Computed values

[PBEsol] CuAlSiSe4 (I-4): mean atomic volume = 22.6 Å³/atom
[PBEsol+SOC] LaSi2Al2 (I4/mmm): density of states N(E) averaged over approximately EF ± 0.2 eV = 0.523 states/eV per atom